{"formula": "gallium nitride", "case": "Ru_Ga center, charge -1, spin 2, about Cs symmetry, nucleus: Ga with 4 N at 1.90 to 1.97 Å, 3.16 Å from the atom with the most spin, mean of 2 alike", "xc": "r²SCAN on HSE06 geometries", "remark": "the ground state is unsure; the isotropic part lacks core polarization; in a test radical the isotropic part was over 25% off the all-electron value", "isotropic hf interaction constant a of ⁶⁹Ga [MHz]": 9.44, "b(⁶⁹Ga) (axial hf term, A∥ = a + 2b) [MHz]": 0.70}